o-Hf0.5Zr0.5O2 (Pca2₁, polar) (in-plane lattice fixed to the polar phase's (101) plane at -2% biaxial strain, most stable orientation of this phase, one Hf16Zr16O64 special quasirandom structure) was studied in r2SCAN+rVV10, where its Bader charge of Hf (average) equals 2.73 e, its Bader charge of Zr (average) equals 2.69 e and its Bader charge of O (average) equals -1.35 e.